Simulation summary

r2SCAN+SOC run on Al₄Y₃Ge₂ [P31m], substitutional antimony on the germanium site (Sb_Ge), 1 in every 6 substituted finished: DOS near E_F (about ±0.4 eV) = 0.394 states/eV per atom
HSE03 run on GaTiMg₂ [P4/mmm], neutral xenon interstitial (Xeᵢ), supercell of 32 atoms finished: DOS near E_F (about ±0.4 eV) = 0.466 states/eV per atom
HSE06 hybrid DFT run on SnTi₂ [P6₃/mmc], substitutional iron on the tin site (Fe_Sn), 1 in every 12 substituted finished: DOS near E_F (about ±0.4 eV) = 0.626 states/eV per atom
WC run on URuB4 [Cmmm] finished: DOS near E_F (about ±0.4 eV) = 0.953 states/eV per atom
BEEF-vdW run on RuCo3 [P-6m2], neutral Ru vacancy, 36-atom cell finished: DOS near E_F (about ±0.4 eV) = 1.202 states/eV per atom, spin polarization around the Fermi energy = -27.47 %, highest spin magnetic moment among all atomic sites = 1.702 Bohr magnetons
r2SCAN meta-GGA run on NiHf₂Si₃ [Fmmm], substitutional tin on the silicon site (Sn_Si) (site 1 of 2), 1 in every 18 substituted finished: DOS near E_F (about ±0.4 eV) = 0.254 states/eV per atom
r2SCAN meta-GGA run on AgRh₄La₂As₃ [P4̄m2], neutral vacant rhodium site (Va_Rh) (site 1 of 3), supercell of 30 atoms finished: DOS near E_F (about ±0.4 eV) = 0.509 states/eV per atom
r2SCAN meta-GGA run on Au₃Yb₅ [I4/mcm], neutral gold on the ytterbium site (Au_Yb) (4-fold site), supercell of 32 atoms (remark: doubtful) finished: DOS near E_F (about ±0.4 eV) = 6.238 states/eV per atom
r2SCAN meta-GGA run on plutonium(III) oxyfluoride [P4/nmm], substitutional chlorine on the oxygen site (Cl_O), 1 in every 8 substituted (remark: doubtful) finished: DOS near E_F (about ±0.4 eV) = 0.431 states/eV per atom, spin polarization around the Fermi energy = 100 %
MS1 run on Y6RuSb2 [P-62m], neutral Ru interstitial, 27-atom cell finished: DOS near E_F (about ±0.4 eV) = 0.813 states/eV per atom
rMS-RPBEl run on Zn₂AuLaGe [I4mm], substitutional platinum on the gold site (Pt_Au), 1 in every 5 substituted finished: DOS near E_F (about ±0.4 eV) = 0.383 states/eV per atom
mBEEF run on ZnNi₄Sc [F4̄3m], neutral vacant nickel site (Va_Ni), supercell of 24 atoms finished: DOS near E_F (about ±0.4 eV) = 0.742 states/eV per atom
BLYP run on V₃Ta₂Hf₂C₇ [R3̄m], substitutional zirconium on the tantalum site (Zr_Ta), with 16.7% zirconium finished: DOS near E_F (about ±0.4 eV) = 0.419 states/eV per atom
DFT-LDA run on Y₃GeTe₂ [P3̄m1], neutral tellurium on the germanium site (Te_Ge), supercell of 24 atoms finished: DOS near E_F (about ±0.4 eV) = 0.421 states/eV per atom
DFT (PBEsol) run on RuRh2Co2 [P3m1], Au substituting for Co (next to 9 Co and 3 Rh), 8.33% Au finished: DOS near E_F (about ±0.4 eV) = 1.252 states/eV per atom, spin polarization around the Fermi energy = -9.07 %, net spin magnetisation per cell = 18.22 Bohr magnetons, highest spin magnetic moment among all atomic sites = 1.795 Bohr magnetons
r2SCAN+SOC run on InPt₉Ti₂ [P4/mmm] finished: DOS near E_F (about ±0.4 eV) = 0.398 states/eV per atom
r2SCAN meta-GGA run on ZnCr₄C₂P [P6̄m2], substitutional aluminum on the zinc site (Al_Zn), 1 in every 4 substituted (remark: doubtful) finished: DOS near E_F (about ±0.4 eV) = 0.629 states/eV per atom, spin polarization around the Fermi energy = 33.94 %, net spin magnetisation per cell = 12.83 Bohr magnetons, highest spin magnetic moment among all atomic sites = 1.965 Bohr magnetons
r2SCAN+rVV10 run on Sn₄AgPt₃Sr₂ [P4̄m2], substitutional nickel on the platinum site (Ni_Pt) (4-fold site), 1 in every 12 substituted finished: DOS near E_F (about ±0.4 eV) = 0.436 states/eV per atom
WC run on InAu₃Sb [P3m1] finished: DOS near E_F (about ±0.4 eV) = 0.321 states/eV per atom
AM05 run on AgSc₃Mg₂ [P4/mmm] finished: DOS near E_F (about ±0.4 eV) = 1.114 states/eV per atom
DFT (PBEsol) run on Mg4La2IrCu [Amm2], neutral Mg vacancy (next to 1 Cu, 2 Ir, 5 La and 4 Mg), 24-atom cell finished: DOS near E_F (about ±0.4 eV) = 0.648 states/eV per atom
r2SCAN meta-GGA run on MgZnAl [P-62m], Cd substituting for Mg, 11.1% Cd finished: DOS near E_F (about ±0.4 eV) = 0.312 states/eV per atom
DFT-LDA run on In₂Mg [I4/mmm], neutral vacant magnesium site (Va_Mg), supercell of 27 atoms finished: DOS near E_F (about ±0.4 eV) = 0.432 states/eV per atom
r2SCAN+SOC run on Ga₂Pt₂YSr [C2/m], neutral vacant strontium site (Va_Sr), supercell of 24 atoms finished: DOS near E_F (about ±0.4 eV) = 0.547 states/eV per atom